{"compound": "zinc-blende AlSb", "system": "(110) face, 10.9 Å film", "experiment": "electron affinity 3.6 eV (single crystal, (110) face, 300 K)", "method": "PBEsol", "electron affinity [eV]": 4.43}
{"compound": "Ag3Cu3Sn2", "space_group": "Pm", "method": "PBE+D3", "density of states within about 0.4 eV of the Fermi level [states/eV per atom]": 0.241}